Calculated properties

We ran transition-state theory with Eckart tunneling on ωB97M-V//ωB97X-D3(BJ) on the metathesis reaction WH2Br3 + AlH3 → WH3Br2 + AlH2Br in the gas phase (remark: not checked against measurements; in ωB97M-V at 300 °C it's limited by collisions, so only an upper bound; overstated, as the saddle lies below the reactants; the pair may be trapped as a complex; strong spin-orbit coupling is left out) and found that its log10 P_rxn (per collision, T = 100 °C, high-pressure limit) is 0.0, its log10 P_rxn (per collision, T = 200 °C, high-pressure limit) is 0.0, its log10 P_rxn (per collision, T = 300 °C, high-pressure limit) is 0.0 and its log10 P_rxn (per collision, T = 400 °C, high-pressure limit) is 0.0.
When the gas-phase reaction Al(CH3CH(CH3)O)(CH3)2 + Si(NH2)(OSiH3)3 → Al(CH3CH(CH3)O)(CH3)(NH2) + Si(CH3)(OSiH3)3 (second reactant: a molecular model of an amino group on oxide; surface modeled: silicon oxynitride) is calculated with transition-state theory with Eckart tunneling on ωB97M-V//ωB97X-D3(BJ) (remark: not checked against measurements), the log10 P_rxn (per collision, T = 100 °C, high-pressure limit) is -13.9, the log10 P_rxn (per collision, T = 200 °C, high-pressure limit) is -13.1, the log10 P_rxn (per collision, T = 300 °C, high-pressure limit) is -12.5 and the log10 P_rxn (per collision, T = 400 °C, high-pressure limit) is -12.0.
When the metathesis reaction SiH(OCH3)3 + BH3 → SiH2(OCH3)2 + BH2OCH3 in the gas phase is calculated with transition-state theory with Eckart tunneling on ωB97M-V//ωB97X-D3(BJ) (remark: not checked against measurements; overstated, as the saddle lies below the reactants), the log10 P_rxn (per collision, T = 100 °C, high-pressure limit) is -5.7, the log10 P_rxn (per collision, T = 200 °C, high-pressure limit) is -5.7, the log10 P_rxn (per collision, T = 300 °C, high-pressure limit) is -5.6 and the log10 P_rxn (per collision, T = 400 °C, high-pressure limit) is -5.5.
When the gas-phase formation of SiHBrI2 and H2 from SiH2I2 and HBr by protonolysis is calculated with transition-state theory with Eckart tunneling on ωB97M-V//ωB97X-D3(BJ) (remark: this method missed its lab check on rates), the log10 P_rxn (per collision, T = 100 °C, high-pressure limit) is -25.4, the log10 P_rxn (per collision, T = 200 °C, high-pressure limit) is -20.8, the log10 P_rxn (per collision, T = 300 °C, high-pressure limit) is -17.7 and the log10 P_rxn (per collision, T = 400 °C, high-pressure limit) is -15.6.
We ran transition-state theory with Eckart tunneling on ωB97M-V//ωB97X-D3(BJ) on the gas-phase protolysis MgCp2 + HI → MgCpI + CpH (remark: this method missed its lab check on rates) and found that its log10 P_rxn (per collision, T = 100 °C, high-pressure limit) is -8.6, its log10 P_rxn (per collision, T = 200 °C, high-pressure limit) is -7.5, its log10 P_rxn (per collision, T = 300 °C, high-pressure limit) is -6.7 and its log10 P_rxn (per collision, T = 400 °C, high-pressure limit) is -6.2.
When the gas-phase reaction MoO2Cl2 + CH3C(O)OH → MoO2(CH3C(O)O)Cl + HCl is calculated with transition-state theory with Eckart tunneling on ωB97M-V//ωB97X-D3(BJ) (remark: this method missed its lab check on rates), the log10 P_rxn (per collision, T = 100 °C, high-pressure limit) is -8.3, the log10 P_rxn (per collision, T = 200 °C, high-pressure limit) is -7.7, the log10 P_rxn (per collision, T = 300 °C, high-pressure limit) is -7.4 and the log10 P_rxn (per collision, T = 400 °C, high-pressure limit) is -7.1.
When the gas-phase abstraction reaction of W(CH3)6 with NH2 to give W(CH2)(CH3)5 and NH3 is calculated with transition-state theory with Eckart tunneling on ωB97M-V//ωB97X-D3(BJ) (remark: not checked against measurements), the log10 P_rxn (per collision, T = 100 °C, high-pressure limit) is -6.1, the log10 P_rxn (per collision, T = 200 °C, high-pressure limit) is -5.8, the log10 P_rxn (per collision, T = 300 °C, high-pressure limit) is -5.5 and the log10 P_rxn (per collision, T = 400 °C, high-pressure limit) is -5.3.
We ran transition-state theory with Eckart tunneling on ωB97M-V//ωB97X-D3(BJ) on the gas-phase formation of SiCl2F2 and H2 from SiHCl2F and HF by protonolysis (remark: this method missed its lab check on rates) and found that its log10 P_rxn (per collision, T = 100 °C, high-pressure limit) is -22.2, its log10 P_rxn (per collision, T = 200 °C, high-pressure limit) is -18.5, its log10 P_rxn (per collision, T = 300 °C, high-pressure limit) is -16.0 and its log10 P_rxn (per collision, T = 400 °C, high-pressure limit) is -14.2.
We ran transition-state theory with Eckart tunneling on ωB97M-V//ωB97X-D3(BJ) on the gas-phase oxidative addition Ir(acac)(cod) + CH4 → IrH(acac)(CH3)(cod) (acac: acetylacetonate, cod: 1,5-cyclooctadiene) (remark: this method missed its lab check on rates; may be far slower at low pressure) and found that its log10 P_rxn (per collision, T = 100 °C, high-pressure limit) is -21.7, its log10 P_rxn (per collision, T = 200 °C, high-pressure limit) is -18.0, its log10 P_rxn (per collision, T = 300 °C, high-pressure limit) is -15.5 and its log10 P_rxn (per collision, T = 400 °C, high-pressure limit) is -13.7.
When the gas-phase protolysis In(CH3)3 + CH3C(O)OH → In(CH3C(O)O)(CH3)2 + CH4 is calculated with transition-state theory with Eckart tunneling on ωB97M-V//ωB97X-D3(BJ) (remark: this method missed its lab check on rates; overstated, as the saddle lies below the reactants), the log10 P_rxn (per collision, T = 100 °C, high-pressure limit) is -2.3, the log10 P_rxn (per collision, T = 200 °C, high-pressure limit) is -3.1, the log10 P_rxn (per collision, T = 300 °C, high-pressure limit) is -3.5 and the log10 P_rxn (per collision, T = 400 °C, high-pressure limit) is -3.8.
We ran transition-state theory with Eckart tunneling on ωB97M-V//ωB97X-D3(BJ) on the gas-phase formation of W(NH2)4Br and HBr from W(NH2)3Br2 and NH3 by protonolysis (remark: this method missed its lab check on rates; strong spin-orbit coupling is left out) and found that its log10 P_rxn (per collision, T = 100 °C, high-pressure limit) is -10.0, its log10 P_rxn (per collision, T = 200 °C, high-pressure limit) is -8.7, its log10 P_rxn (per collision, T = 300 °C, high-pressure limit) is -7.9 and its log10 P_rxn (per collision, T = 400 °C, high-pressure limit) is -7.2.
When the metathesis reaction RuOF4 + TiCl4 → RuOClF3 + TiCl3F in the gas phase is calculated with transition-state theory with Eckart tunneling on ωB97M-V//ωB97X-D3(BJ) (remark: not checked against measurements), the log10 P_rxn (per collision, T = 100 °C, high-pressure limit) is -6.7, the log10 P_rxn (per collision, T = 200 °C, high-pressure limit) is -6.3, the log10 P_rxn (per collision, T = 300 °C, high-pressure limit) is -6.1 and the log10 P_rxn (per collision, T = 400 °C, high-pressure limit) is -5.9.
When the gas-phase ligand exchange HfH3(CH3O) + SiH4 → HfH4 + SiH3OCH3 is calculated with transition-state theory with Eckart tunneling on ωB97M-V//ωB97X-D3(BJ) (remark: not checked against measurements; in ωB97M-V at 300 °C it's limited by the products' separation, so only an upper bound), the log10 P_rxn (per collision, T = 100 °C, high-pressure limit) is -19.3, the log10 P_rxn (per collision, T = 200 °C, high-pressure limit) is -15.2, the log10 P_rxn (per collision, T = 300 °C, high-pressure limit) is -12.5 and the log10 P_rxn (per collision, T = 400 °C, high-pressure limit) is -10.6.
We ran transition-state theory with Eckart tunneling on ωB97M-V//ωB97X-D3(BJ) on the gas-phase protolysis CrO2Cl2 + CH3CH(CH3)OH → CrO2(CH3CH(CH3)O)Cl + HCl (remark: this method missed its lab check on rates) and found that its log10 P_rxn (per collision, T = 100 °C, high-pressure limit) is -13.0, its log10 P_rxn (per collision, T = 200 °C, high-pressure limit) is -11.6, its log10 P_rxn (per collision, T = 300 °C, high-pressure limit) is -10.7 and its log10 P_rxn (per collision, T = 400 °C, high-pressure limit) is -10.0.
When the gas-phase Ir(hfac)(CO)2 + NH3 oxidative addition yielding IrH(hfac)(NH2)(CO)2 (hfac: hexafluoroacetylacetonate) is calculated with transition-state theory with Eckart tunneling on ωB97M-V//ωB97X-D3(BJ) (remark: this method missed its lab check on rates; may be far slower at low pressure), the log10 P_rxn (per collision, T = 100 °C, high-pressure limit) is -23.0, the log10 P_rxn (per collision, T = 200 °C, high-pressure limit) is -19.0, the log10 P_rxn (per collision, T = 300 °C, high-pressure limit) is -16.4 and the log10 P_rxn (per collision, T = 400 °C, high-pressure limit) is -14.5.
When the gas-phase addition of GeH4 to WO2Cl2 to form W(GeH3O)(OH)Cl2 is calculated with transition-state theory with Eckart tunneling on ωB97M-V//ωB97X-D3(BJ) (remark: not checked against measurements; needs a change of spin, so may be far slower; may be far slower at low pressure; a path in another spin may be far faster; strong spin-orbit coupling is left out), the high-pressure-limit log₁₀(reaction efficiency per collision) on the singlet PES at 100 °C is -35.3, the high-pressure-limit log₁₀(reaction efficiency per collision) on the singlet PES at 200 °C is -28.7, the high-pressure-limit log₁₀(reaction efficiency per collision) on the singlet PES at 300 °C is -24.4 and the high-pressure-limit log₁₀(reaction efficiency per collision) on the singlet PES at 400 °C is -21.3.
When the gas-phase oxidative addition Ru(acac)2(CO) + N2H4 → Ru(acac)2(NH2)2(CO) (acac: acetylacetonate) is calculated with transition-state theory with Eckart tunneling on ωB97M-V//ωB97X-D3(BJ) (remark: this method missed its lab check on rates; spin-contaminated; may be far slower at low pressure; the pair may be trapped as a complex), the log10 P_rxn (per collision, T = 100 °C, high-pressure limit) is -22.6, the log10 P_rxn (per collision, T = 200 °C, high-pressure limit) is -18.9, the log10 P_rxn (per collision, T = 300 °C, high-pressure limit) is -16.5 and the log10 P_rxn (per collision, T = 400 °C, high-pressure limit) is -14.7.
When Al(CH3)2Cl + CH3CH(CH3)OH → Al(CH3CH(CH3)O)(CH3)Cl + CH4 (protonolysis, gas phase) is calculated with transition-state theory with Eckart tunneling on ωB97M-V//ωB97X-D3(BJ) (remark: this method missed its lab check on rates; overstated, as the saddle lies below the reactants), the log10 P_rxn (per collision, T = 100 °C, high-pressure limit) is -3.1, the log10 P_rxn (per collision, T = 200 °C, high-pressure limit) is -3.8, the log10 P_rxn (per collision, T = 300 °C, high-pressure limit) is -4.2 and the log10 P_rxn (per collision, T = 400 °C, high-pressure limit) is -4.5.
We ran transition-state theory with Eckart tunneling on ωB97M-V//ωB97X-D3(BJ) on the metathesis reaction TaH2Br3 + AlH3 → TaH3Br2 + AlH2Br in the gas phase (remark: not checked against measurements; in ωB97M-V at 300 °C it's limited by collisions, so only an upper bound; overstated, as the saddle lies below the reactants; the pair may be trapped as a complex) and found that its log10 P_rxn (per collision, T = 100 °C, high-pressure limit) is 0.0, its log10 P_rxn (per collision, T = 200 °C, high-pressure limit) is 0.0, its log10 P_rxn (per collision, T = 300 °C, high-pressure limit) is 0.0 and its log10 P_rxn (per collision, T = 400 °C, high-pressure limit) is 0.0.
We ran transition-state theory with Eckart tunneling on ωB97M-V//ωB97X-D3(BJ) on the gas-phase protolysis Ir(MeCp)(cod) + N2H4 → Ir(NH2NH)(cod) + MeCpH (MeCpH: 1-methylcyclopentadiene, cod: 1,5-cyclooctadiene) (remark: this method missed its lab check on rates) and found that its log10 P_rxn (per collision, T = 100 °C, high-pressure limit) is -25.3, its log10 P_rxn (per collision, T = 200 °C, high-pressure limit) is -21.1, its log10 P_rxn (per collision, T = 300 °C, high-pressure limit) is -18.4 and its log10 P_rxn (per collision, T = 400 °C, high-pressure limit) is -16.5.
When the gas-phase insertion Pt(CH3)3Cp + SiF2 → Pt(SiF2CH3)(CH3)2Cp is calculated with transition-state theory with Eckart tunneling on ωB97M-V//ωB97X-D3(BJ) (remark: this method missed its lab check on rates; spin-contaminated; may be far slower at low pressure), the log10 P_rxn (per collision, T = 100 °C, high-pressure limit) is -20.1, the log10 P_rxn (per collision, T = 200 °C, high-pressure limit) is -17.1, the log10 P_rxn (per collision, T = 300 °C, high-pressure limit) is -15.0 and the log10 P_rxn (per collision, T = 400 °C, high-pressure limit) is -13.6.
When the gas-phase oxidative addition Ru(Me-amd)2(CO) + SiH2Cl2 → Ru(Me-amd)2(SiH2Cl)Cl(CO) (Me-amd: N,N'-dimethylacetamidinate) is calculated with transition-state theory with Eckart tunneling on ωB97M-V//ωB97X-D3(BJ) (remark: this method missed its lab check on rates; overstated, as the saddle lies below the reactants; may be far slower at low pressure; the pair may be trapped as a complex), the log10 P_rxn (per collision, T = 100 °C, high-pressure limit) is -6.3, the log10 P_rxn (per collision, T = 200 °C, high-pressure limit) is -6.4, the log10 P_rxn (per collision, T = 300 °C, high-pressure limit) is -6.5 and the log10 P_rxn (per collision, T = 400 °C, high-pressure limit) is -6.5.
When the gas-phase oxidative addition TaHCp2 + CH4 → TaH2(CH3)Cp2 is calculated with transition-state theory with Eckart tunneling on ωB97M-V//ωB97X-D3(BJ) (remark: this method missed its lab check on rates; needs a change of spin, so may be far slower; may be far slower at low pressure; strong spin-orbit coupling is left out), the high-pressure-limit log₁₀(reaction efficiency per collision) on the singlet PES at 100 °C is -9.8, the high-pressure-limit log₁₀(reaction efficiency per collision) on the singlet PES at 200 °C is -8.8, the high-pressure-limit log₁₀(reaction efficiency per collision) on the singlet PES at 300 °C is -8.1 and the high-pressure-limit log₁₀(reaction efficiency per collision) on the singlet PES at 400 °C is -7.6.
We ran transition-state theory with Eckart tunneling on ωB97M-V//ωB97X-D3(BJ) on the metathesis reaction SnHCl3 + BH3 → SnH2Cl2 + BH2Cl in the gas phase (remark: not checked against measurements; overstated, as the saddle lies below the reactants) and found that its log10 P_rxn (per collision, T = 100 °C, high-pressure limit) is -5.1, its log10 P_rxn (per collision, T = 200 °C, high-pressure limit) is -4.9, its log10 P_rxn (per collision, T = 300 °C, high-pressure limit) is -4.7 and its log10 P_rxn (per collision, T = 400 °C, high-pressure limit) is -4.6.